Simulation summary

At the ωB97X-D3(BJ) level, gaseous SbHBr2 (name: dibromohydridoantimony) shows a r(Sb-H) of 1.704 angstrom, a center-to-ligand Sb-Br separation of 2.479 angstrom, an angle Br-Sb-Br of 99 ° and a bromine–antimony–hydrogen angle of 93 °.

According to B3LYP-D4/C-PCM with no outer waters, [Ni(C$_6$H$_5$N$_3$)(H$_2$O)$_5$]²⁺ in aqueous solution (octahedral, triplet, ligand bound by 1 ring N, protonated at ring N; ligand, in any protonation state: benzotriazole) has an internuclear distance between the most positively charged H and the O bonded to it of 0.971 angstrom, a zero-point vibrational energy of 610.9 kJ/mol and a coordination number of nickel of 6.

At the LDA on r²SCAN+rVV10 geometries level, the 180° domain wall on (10-10) in wurtzite CdS (the zigzag inversion boundary IDB*) (remark: not checked against measurements) shows a domain-wall energy of 123.5 mJ/m² and a domain-wall motion barrier per unit wall area of 203.2 mJ/m².

At the ωB97X-D3(BJ) level, gaseous NbF3 (name: niobium trifluoride) (remark: a ground state's spin is unsure) shows a min. Nb-F distance (centre to ligand) of 1.863 angstrom, a center-to-ligand d$_{max}$(Nb–F) of 1.887 angstrom, a smallest fluorine–niobium–fluorine angle of 105 ° and a widest F–Nb–F angle of 127 °.

At the LAK on r²SCAN geometries level, an O atom (bonded to 1 In and 3 Zn; 3.04 Å from the defect) at an O vacancy (charge 0; the missing O was bonded to 2 In, 1 Ga and 1 Zn; nearest metals Ga at 1.8 Å, In at 2.1 Å, In at 2.1 Å, Zn at 2.5 Å and Ga at 3.5 Å) in amorphous In-Ga-Zn-O (In:Ga:Zn = 5:1:3) (remark: such values missed their lab check; a learned potential made the glass) shows an electric quadrupole coupling constant C_Q of the O-17 nucleus of -1.68 MHz.

According to r²SCAN+rVV10, H$_2$O on clean TaC(100) (coverage 0.78 per nm², intact) has a sum of the net atomic Bader charges over the adsorbate of 0.01 e and a change in work function on adsorption (ΔΦ) of -0.31 eV.

At the HSE level, a tellurium-on-oxygen substitution (Te$_\text{O}$) in monoclinic ZrO$_2$ (space group P2$_1$/c) (on the O site with 3 Zr neighbours at a mean 2.09 Å, net spin 0 μB at charge +2 and 1 μB at charge +1, in a metastable form at charge +1) (remark: it has rearranged away from the named sites; one charge is never the lowest (negative U); the host also self-traps holes; such values missed their lab check) shows an emission linewidth at 0 K for hole capture by the +1 charge state of 0.51 eV.

At the B3LYP-D4/C-PCM with 12 explicit outer waters level, aqueous [ZrF(OH)4(H2O)]⁻ (octahedral, singlet) shows a mean bond length ⟨Zr–F⟩ of 2.060 angstrom, an average Zr–OH bond length of 2.080 angstrom, a mean zirconium–oxygen distance for inner-sphere water ligands of 2.314 angstrom, a no. of H-bonds donated to outer H₂O of 5 and a total number of HBs accepted from the outer solvating waters of 7.

At the r²SCAN+rVV10 level, Ru(EtCp)2 adsorbed on bare monoclinic HfO2(-111) (coverage 0.76 per nm², intact) (remark: not checked against measurements) shows an adsorption energy E$_{ads}$ (negative = exothermic) of -1.26 eV.

According to HSE06-D3(BJ)//r²SCAN+rVV10, the etch step (*O)3SiH + HF(g) → (*O)3SiF + H2(g) (HF replacing H) on (101) surface of α-cristobalite SiO$_2$ with a single-silanol density of 4.9 nm⁻² (1.63 nm² cell) has a bottom of the slab's unoccupied states relative to vacuum at the end of the step, with any evolved gas removed of -1.42 eV.

At the r²SCAN-D4//ωB97X-D3(BJ) level, the fragmentation of an isolated Sn(SiH$_3$)$_4$ molecule into Sn(SiH$_3$)$_3$⁻ and SiH$_3$ upon electron attachment (remark: not checked against measurements) shows a thermodynamic threshold energy at 0 K of -0.02 eV.

According to ωB97M-V/SMD//B3LYP-D4 with 12 explicit outer waters, VO$_2$(H$_2$O)$_4$⁺ (aq) (octahedral, singlet) has an average total IAO charge on the outer-sphere water molecules of 0.49 e.

At the LAK on r²SCAN geometries level, a Ga atom (bonded to 4 O; 2.49 Å from the defect) at interstitial H (charge -1; as a hydroxyl; nearest metals Zn at 2.3 Å, Ga at 2.3 Å, Ga at 2.5 Å, Ga at 2.6 Å and Zn at 2.9 Å) in InGaZnO$_4$ (amorphous) (remark: such values missed their lab check; a learned potential made the glass; it may ionize in a larger cell; metals trap two of the electrons, and in HSE06 such forms are almost never as stable as charge +1; the sign means little, as η is near 1) shows a ⁷¹Ga QCC (C_Q) of 20.0 MHz.

At the r²SCAN+rVV10 level, the reaction Si-Si + HF → Si-F + H-Si of one molecule with one Si-Si bond in hydrogenated amorphous silicon-carbon alloy (a-SiC:H) with 42 at.% H (model composition Si$_{40}$C$_{44}$H$_{60}$) (at one 2.49 Å bond picked for a low product, with the attacked Si bonded to 1 H, 2 C and 1 Si, and the leaving Si to 3 C and 1 Si at angles of 98°, 107° and 135° to the bond) (remark: this method missed its lab check on reaction energies; the glass is a bond-switching model) shows a reaction Gibbs energy at 25 °C and 1 bar partial pressure of each gas of -1.69 eV, a reaction Gibbs energy at 400 °C and 1 bar partial pressure of each gas of -1.09 eV and a reaction Gibbs energy at 900 °C and 1 bar partial pressure of each gas of -0.31 eV.

According to r²SCAN, an O atom (bonded to 2 In and 1 Zn; 3.17 Å from the defect) at an O vacancy holding one H (charge +1; as H on metal; the missing O was bonded to 1 In, 1 Ga and 2 Zn; nearest metals Zn at 1.9 Å, Zn at 1.9 Å, In at 2.3 Å, Ga at 2.9 Å and Ga at 3.6 Å) in amorphous In-Ga-Zn-O (In:Ga:Zn = 1:1:2) (remark: not checked against measurements; a learned potential made the glass; without the cell's charged background, about 0.2 eV higher per unit of positive charge; with the core hole its sign may differ) has an O 1s BE shift (initial state only) vs. mean O BE of the defect-free film of -0.14 eV and an O 1s BE shift (initial state only, same atom, defective minus pristine) of 0.26 eV.

According to transition-state theory on optB88-vdW//r²SCAN+rVV10, MoCl5 adsorbed on a full inhibitor layer of aniline (bound by aniline → C6H6N* + ½ H2; 4.5 per nm²), less one molecule per cell, on pristine (100) surface of TiN (1.78 nm² cell) (remark: not checked against measurements; the adsorbed precursor is ionized, so this holds only at about one per cell; with estimated vibrations) has an activation energy for molecular desorption from the Arrhenius equation at 400 °C of 1.28 eV, a log10 k$_{des}$ (k$_{des}$ in s⁻¹) for desorption of the intact molecule at 250 °C of 4.5, a log10 k$_{des}$ (k$_{des}$ in s⁻¹) for desorption of the intact molecule at 400 °C of 7.3 and a log10 k$_{des}$ (k$_{des}$ in s⁻¹) for desorption of the intact molecule at 550 °C of 9.0.